First-principles data

At the r2SCAN+rVV10 level, an atomically thin sheet of LaH2I (R-3m) (1 layer) shows a hole mass (harmonic mean over directions) of 2.378 m_e.
According to r2SCAN meta-GGA, CsVCl6 (C2/m) (remark: doubtful) has a hole mass (harmonic mean over directions) of 2.041 m_e.